Calculated properties

Within r2SCAN, a (110) slab of L21 ScPd2Ga (20.0 Å thick film) is found to have a work function Φ of 3.97 eV.

The (110) surface of ZrIrGa2 (space group Cmcm) (7.7 Å film) was studied in HSE12s, where its work function Φ equals 3.49 eV.